First-principles data

compound; symmetry; theory; hole effective mass mh* harmonically averaged over directions [mₑ]
TlAlPAs; Cc; TM; 0.144